{"formula": "monoclinic B2S3", "sg": "P21/c, monoclinic", "xc": "an independent-particle absorption spectrum (r²SCAN+rVV10, shifted to HSE06's gap)", "Δn(589 nm)": 0.737, "refractive index at 589 nm": 2.31, "calculated energy of the absorption threshold above the fundamental gap [eV]": 0.68}
{"formula": "monoclinic MoTiHg3O2F8", "sg": "Pc, monoclinic", "xc": "an independent-particle absorption spectrum (r²SCAN, shifted to HSE06's gap)", "Δn(589 nm)": 0.607, "refractive index at 589 nm": 2.14, "calculated energy of the absorption threshold above the fundamental gap [eV]": 0.02}
{"formula": "Ra3B2Se6", "sg": "R-3c", "xc": "an independent-particle absorption spectrum (r²SCAN+rVV10, shifted to HSE06's gap)", "Δn(589 nm)": 0.402, "refractive index at 589 nm": 2.30, "calculated energy of the absorption threshold above the fundamental gap [eV]": 0.19}
{"formula": "tetragonal Ta3Ca2Sr2KS12", "sg": "I-42d, tetragonal", "xc": "an independent-particle absorption spectrum (r²SCAN, shifted to HSE06's gap)", "Δn(589 nm)": 0.051, "refractive index at 589 nm": 2.29, "calculated energy of the absorption threshold above the fundamental gap [eV]": 0.05}
{"formula": "HgTeO3", "sg": "Pnma", "xc": "an independent-particle absorption spectrum (r²SCAN, shifted to HSE06's gap)", "Δn(589 nm)": 0.051, "refractive index at 589 nm": 2.23, "calculated energy of the absorption threshold above the fundamental gap [eV]": 0.05}
{"formula": "NbBO4", "sg": "I41/amd", "xc": "an independent-particle absorption spectrum (r²SCAN, shifted to HSE06's gap)", "Δn(589 nm)": 0.068, "refractive index at 589 nm": 2.30, "calculated energy of the absorption threshold above the fundamental gap [eV]": 0.21}
{"formula": "rock-salt BaS", "experiment": "refractive index 2.155 (B1, rock salt, at 589 nm)", "xc": "an independent-particle absorption spectrum (r²SCAN+rVV10, shifted to HSE06's gap)", "Δn(589 nm)": 0.000, "refractive index at 589 nm": 2.19, "calculated energy of the absorption threshold above the fundamental gap [eV]": 0.13}
{"formula": "orthorhombic InCdCl3", "sg": "Pnma, orthorhombic", "xc": "an independent-particle absorption spectrum (r²SCAN+rVV10, shifted to HSE06's gap)", "Δn(589 nm)": 0.088, "refractive index at 589 nm": 2.20, "calculated energy of the absorption threshold above the fundamental gap [eV]": 0.16}
{"formula": "rutile SnO2", "experiment": "size of the birefringence 0.096 (cassiterite, at 589 nm, mean value, natural mineral), refractive index 2 (at 589 nm)", "xc": "an independent-particle absorption spectrum (r²SCAN, shifted to HSE06's gap)", "Δn(589 nm)": 0.074, "refractive index at 589 nm": 1.98, "calculated energy of the absorption threshold above the fundamental gap [eV]": 0.78}
{"formula": "Rb2AlBiH2", "sg": "Imm2", "case": "gap: own, wavelength: 589, thickness: 500", "xc": "r²SCAN", "Δn(589 nm)": 0.983}
{"formula": "Sr2NCl", "sg": "R-3m", "xc": "an independent-particle absorption spectrum (r²SCAN, shifted to HSE06's gap)", "Δn(589 nm)": 0.004, "refractive index at 589 nm": 2.15, "calculated energy of the absorption threshold above the fundamental gap [eV]": 0.02}
{"formula": "CaHfS3", "sg": "Pnma", "xc": "an independent-particle absorption spectrum (r²SCAN, shifted to HSE06's gap)", "Δn(589 nm)": 0.099, "refractive index at 589 nm": 3.00, "calculated energy of the absorption threshold above the fundamental gap [eV]": 0.15}